[DFT (PBEsol)] α-cristobalite SiO₂(101) slab bearing 4.9 single silanols (≡Si-OH) per square nanometer of surface, band of the O-H stretch of OH bonded to Si (one mode per cell) at the reacting site after the step O-H* + SiH3(NiPr2) → O-SiH3* + HNiPr2, computational cell 1.6 nm² in area (remark: such values missed their lab check in r2SCAN+rVV10; the product may have lower forms): harmonic wavenumber = 3554 cm-1
[HSE06 at r2SCAN's lattice] baddeleyite-type hafnia, Hᵢ-Hᵢ pair, charge 0, C1 symmetry, local vibrational mode: the 3rd highest of 4, a rattling of H2 mixed with its rotation, which is far from harmonic: harmonic wavenumber = 1110 cm-1
[rev-vdW-DF2] hydroxylated α-Al2O3(0001), with 15.3 bridging OH per nm², band of the O-H stretch of OH bonded to two Al (the higher in wavenumber of 2 such; 2 modes per cell) at the reacting site before the step O-H* + SiH2Cl2 → O-SiH2Cl* + HCl, 1.4 nm² cell (remark: such values missed their lab check in r2SCAN+rVV10): harmonic wavenumber (intensity-weighted mean) = 3732 cm-1
[r2SCAN+rVV10] H/Si(001)-(2×1) (fully covered apart from the reacting sites), gain peak (mostly the Ge-H stretch of GeH bonded to Ge and two Si) in the infrared difference spectrum (after less before, reacting groups only, field normal to the surface, 20 cm-1 line width) of the step Cl* + H* → HCl(g) (with one atom from each of two neighbouring top atoms that aren't dimerised (GeH-Cl and GeH-H); each site atom also has an outer H), computational cell 2.4 nm² in area (remark: the product may have lower forms): harmonic wavenumber = 2077 cm-1
[DFT (PBEsol)] AlN(10-10), with one NH2 on each top Al and one H on each top N, band of the symmetric N-H stretch of weakly hydrogen-bonded NH2 bonded to Al (6 modes per cell) at the reacting site before the step N-H* + MoO2Cl2 → N-MoO2Cl* + HCl, 0.9 nm² cell: harmonic wavenumber (intensity-weighted mean) = 3304 cm-1
[r2SCAN+rVV10] hydroxylated bixbyite-phase In₂O₃(111) with 3.4 × 10¹⁴ bridging OH per cm², band of the Hf-O stretch of O bonded to Hf and three In (mixed with the skeletal bend at In bonded to six O; one mode per cell) at the reacting site after the step O-H* + HfCl4 → O-HfCl3* + HCl, computational cell 1.8 nm² in area (remark: such values missed their lab check in r2SCAN+rVV10; the product may have lower forms): harmonic wavenumber = 694 cm-1, harmonic wavenumber with D in place of H = 703 cm-1
[r2SCAN+rVV10] (2×1)-reconstructed Ge(100) surface with each dimer atom capped by a single H, band of the bend of GeH bonded to three Ge (4 modes per cell) at the reacting site before the step Ge-H* + HfCl4 → Ge-HfCl3* + HCl, computational cell 1.3 nm² in area: harmonic wavenumber (intensity-weighted mean) = 556 cm-1, harmonic wavenumber with D in place of H = 397 cm-1
[RPBE at r2SCAN's lattice] monoclinic zirconium dioxide (P2₁/c, monoclinic), Al_Zr-Hᵢ pair, charge -2, C1 symmetry, local vibrational mode: the 3rd highest of 3: harmonic wavenumber (72-site cell, one k-point) = 939 cm-1
[HSE06 at r2SCAN's lattice] sinoite (disilicon dinitride oxide), P_Si-Hᵢ pair, charge 0, C1 symmetry, local vibrational mode: the highest of 4, mainly a stretch of P-H: harmonic wavenumber = 2358 cm-1
[ωB97X-D3(BJ)] gaseous Cr(OH), name: hydroxochromium: harmonic wavenumber (mode 1 of 3 in ascending order) = 587 cm-1, harmonic wavenumber (mode 2 of 3 in ascending order) = 649 cm-1, harmonic wavenumber (mode 3 of 3 in ascending order) = 3912 cm-1
[ωB97X-D3(BJ)] gaseous HfFCl2, name: dichlorofluorohafnium: harmonic wavenumber (mode 1 of 6 in ascending order) = 56 cm-1, harmonic wavenumber (mode 2 of 6 in ascending order) = 84 cm-1, harmonic wavenumber (mode 3 of 6 in ascending order) = 130 cm-1, harmonic wavenumber (mode 4 of 6 in ascending order) = 379 cm-1, harmonic wavenumber (mode 5 of 6 in ascending order) = 395 cm-1, harmonic wavenumber (mode 6 of 6 in ascending order) = 650 cm-1
[rev-vdW-DF2] β-Si₃N₄(0001) surface terminated with 6.0 NH₂ and 6.0 NH per nm², band of the symmetric N-H stretch of hydrogen-bonded NH2 bonded to Si (one mode per cell) at the reacting site before the step N-MoF5* + NH3 → N-MoF4(NH2)* + HF (earlier: MoF6 binds at N-H and loses F as HF; one surface proton had also moved), computational cell 1.5 nm² in area (remark: such values missed their lab check in r2SCAN+rVV10): harmonic wavenumber = 3382 cm-1
[ωB97X-D3(BJ)] gaseous NHCl2⁺, doublet, cation of: dichloroamine: harmonic wavenumber (mode 1 of 6 in ascending order) = 341 cm-1, harmonic wavenumber (mode 2 of 6 in ascending order) = 431 cm-1, harmonic wavenumber (mode 3 of 6 in ascending order) = 811 cm-1, harmonic wavenumber (mode 4 of 6 in ascending order) = 946 cm-1, harmonic wavenumber (mode 5 of 6 in ascending order) = 1386 cm-1, harmonic wavenumber (mode 6 of 6 in ascending order) = 3480 cm-1
[DFT (r2SCAN)] AlAs (aluminum arsenide), Hᵢ, charge +1, Cs but nearly C3v symmetry, local vibrational mode: the highest of 6, mainly a stretch of As-H (remark: rough, as the stretch pulls hard on its neighbours): harmonic wavenumber = 2139 cm-1, harmonic wavenumber (64-site cell, one k-point) = 2096 cm-1, harmonic wavenumber (D in place of the defect's H) = 1519 cm-1
[DFT (r2SCAN)] 4H-SiC (P63mc), N on C's site next to S on C's site, 4H polytype, charge +1, Cs symmetry, local vibrational mode: the highest of 2, in a phonon gap (remark: its lab check passed, but had no case like this): harmonic wavenumber = 714 cm-1, harmonic wavenumber (96-site cell, one k-point) = 693 cm-1, harmonic wavenumber (¹⁵N in place of ¹⁴N at the defect's N) = 701 cm-1
[RPBE at r2SCAN's lattice] HfZrO₄ (HZO) (Pc, monoclinic), V_Hf-Hᵢ pair, polar orthorhombic phase, Hf and Zr in alternate (001) planes, charge -3, C1 symmetry, local vibrational mode: the highest of 2, mainly a stretch of O-H: harmonic wavenumber = 3661 cm-1